Calculated properties

Calculations on rhombohedral ZnGa4P4S (R3m, no. 160) with HSE06 yield a calculated E_gap of 2.30 eV.

With DD-r2SCANH, we obtain for rhombohedral InAl3P4 (R3m, no. 160) (using the InAl3As4 cell parameters) a calculated E_gap of 2.36 eV.

With HSE06, we obtain for orthorhombic CaB2S4 (Cccm, no. 66) a calculated E_gap of 3.27 eV.

Calculations on rhombohedral CsRbSn2O3 (R-3m, no. 166) (at 1.5 GPa) with GW (G0W0@HSE06) yield a calculated E_gap of 2.25 eV.

With r2SCAN, we obtain for monoclinic Na2ZnSnSTe3 (Cm, no. 8) (using the Ag2ZnSnSTe3 cell parameters) a calculated E_gap of 0.75 eV.

Calculations on tetragonal Sc3Os2Au (P4/mmm, no. 123) with HSEsol yield a calculated E_gap of 0.00 eV.

With HSE06, we obtain for CaF2 (P42/mnm) a calculated E_gap of 9.03 eV. Experiment gives CaF2 (Fm-3m) a band gap of 12.1 eV.

Calculations on MgZn2CdS2Se2 (Pm) with r2SCAN yield a calculated E_gap of 2.02 eV.